Computed values

CoOs3 [P-6m2] by r²SCAN => shear modulus 204 GPa, Young's modulus 513 GPa
FeTaTe3 [P2_1/m] by r2SCAN+rVV10 => shear modulus 22 GPa, Young's modulus 52 GPa
MgAl2Te2S2 [R-3m] by r2SCAN+rVV10 => shear modulus 19 GPa, Young's modulus 48 GPa
half-Heusler TiPtGe [F-43m] by r2SCAN+rVV10 => shear modulus 68 GPa, Young's modulus 181 GPa
Pt5Cu4 [I4/mmm] by r²SCAN => shear modulus 71 GPa, Young's modulus 191 GPa
cryolite-type Na3AlH6 by r²SCAN => shear modulus 22 GPa, Young's modulus 54 GPa
V5Ge3B [P6_3/mcm] by r²SCAN => shear modulus 128 GPa, Young's modulus 292 GPa
Mn2RuAl [F-43m] by r²SCAN => shear modulus 79 GPa, Young's modulus 200 GPa